Simulation summary

* anion-first junction between In2PAs and underlying AlGaSb2 held at −1% strain: VASP (LAK) (remark: positive if it keeps its carrier in the second material) valence band offset 0.557 eV, conduction band offset -0.419 eV
* Ga2AsSb on GaInAs2 at +2.5% strain, cation first: HSE06 with PBE spin-orbit shift and PBE potential alignment (remark: positive if it keeps its carrier in the second material) valence band offset -0.284 eV, conduction band offset 0.217 eV